Re<sub>2</sub>SSe<sub>7</sub>Ti<sub>2</sub> [P3m1] / DFT (LDA) (remark: doubtful: it includes the strain energy of another functional's geometry) / formation energy per atom -0.61 eV per atom
Ga<sub>2</sub>N<sub>5</sub>Sc<sub>2</sub>Y [I4mm] / vdW-DF-C09 / formation energy per atom -1.49 eV per atom